DFT results

1. BiSbV2O8 (P2): r²SCAN+D3(BJ)-ATM ω_max(Γ) of the simulation cell 903.4 cm⁻¹
2. monoclinic Hg₃STe₂ (Cc): r2SCAN ω_max(Γ) of the simulation cell 240.8 cm⁻¹
3. orthorhombic Ga₂InAsSb₂ (Imm2): r2SCAN ω_max(Γ) of the simulation cell 228.9 cm⁻¹
4. orthorhombic BaCu₂Si₂N (Fmmm): PET-OMAD-S (machine-learned potential) ω_max(Γ) of the simulation cell 980.3 cm⁻¹
5. tetragonal Rb₅AgO₂Te (P4/mmm): r²SCAN+D4 ω_max(Γ) of the simulation cell 524.7 cm⁻¹
6. orthorhombic Ba₂Mg₂SeS₃ (Pmm2): HSE06 ω_max(Γ) of the simulation cell 333.2 cm⁻¹, mixing energy relative to BaMgS₂ and BaMgSe₂ in the Pmmn structure -10.40 meV/atom
7. monoclinic disilver sulfide (Ag₂S) (C2/m): r²SCAN+D3(BJ) ω_max(Γ) of the simulation cell 269.5 cm⁻¹
8. monoclinic Cs₂Rb₃KAt₆ (Cm): PET-MAD-S 1.6 (machine-learned potential) ω_max(Γ) of the simulation cell 97.42 cm⁻¹, mixing energy relative to CsK₂At₃ and CsRb₂At₃ in the P3̄m1 structure 1.504 meV/atom
9. orthorhombic Ga₂Al₂P₃Sb (Cmm2): HSE06 ω_max(Γ) of the simulation cell 415.5 cm⁻¹
10. triclinic ZnCdSb₂P₂ (P1): MACE-MPA-0 (machine-learned potential) ω_max(Γ) of the simulation cell 332.1 cm⁻¹, mixing energy relative to CdSbP and ZnSbP in the C2 structure 2.669 meV/atom
11. tetragonal Cs₂NiF₅ (P4/mmm), -3.6% [001] uniaxial strain: r2SCAN ω_max(Γ) of the simulation cell 569.9 cm⁻¹, highest spin moment of any atom 0.824 μB, strain energy 5.973 meV/atom, stress along the uniaxial loading direction (positive for tension) -2.639 GPa
12. monoclinic Ba₃SrAsSe₂I (Pm): HSE06 ω_max(Γ) of the simulation cell 148.3 cm⁻¹, mixing energy relative to Ba₄AsSe₂I and Sr₄AsSe₂I in the P2/m structure 10.54 meV/atom
13. monoclinic Ag₄Se₃S (Pm): PET-OMat-S (machine-learned potential) ω_max(Γ) of the simulation cell 259.0 cm⁻¹
14. AsSe2 (P21): rVV10 ω_max(Γ) of the simulation cell 252.5 cm⁻¹
15. cubic Na₄BaSr₃As₄ (P4̄3m): r2SCAN ω_max(Γ) of the simulation cell 186.2 cm⁻¹, mixing energy relative to NaSrAs and NaBaAs in the F4̄3m structure 4.704 meV/atom
16. monoclinic Pb₄Sn₂S₂TeSe₃ (C2): r2SCAN ω_max(Γ) of the simulation cell 180.9 cm⁻¹
17. TaV3Pt4Al4 (P-43m): r2SCAN ω_max(Γ) of the simulation cell 350.0 cm⁻¹, mixing energy relative to TaPtAl and VPtAl in the F4̄3m structure 11.03 meV/atom
18. Tl2MnSnS4 (I-42m): MACE-MPA-0 (machine-learned potential) ω_max(Γ) of the simulation cell 336.6 cm⁻¹
19. monoclinic Cu₂CdSiSTe₂Se (Cm): r2SCAN ω_max(Γ) of the simulation cell 434.6 cm⁻¹, mixing energy relative to Cu₂CdSiSTe₃ and Cu₂CdSiSSe₃ in the Cm structure 16.98 meV/atom
20. BaSrTiTe4 (P21/m): HSE06 ω_max(Γ) of the simulation cell 321.9 cm⁻¹
21. monoclinic GaAl₃As₂PSb (Pm): HSE06 ω_max(Γ) of the simulation cell 413.1 cm⁻¹, mixing energy relative to GaAl₃As₃Sb and GaAl₃P₃Sb in the Amm2 structure 1.441 meV/atom
22. cubic Cs₂BaSrF₆ (Fm3̄m): PBEsol ω_max(Γ) of the simulation cell 435.1 cm⁻¹
23. orthorhombic NaLi₂Se₂S₇ (Imm2): MACE-MPA-0 (machine-learned potential) (remark: doubtful: it relaxed to a cell whose proportions differ from the given one's by over 8%) ω_max(Γ) of the simulation cell 444.4 cm⁻¹, mixing energy relative to NaLi₂Se₉ and NaLi₂S₉ in the Imm2 structure 12.17 meV/atom
24. TiBr3 (R-3): r²SCAN+D3(BJ) ω_max(Γ) of the simulation cell 287.4 cm⁻¹, highest spin moment of any atom 0.911 μB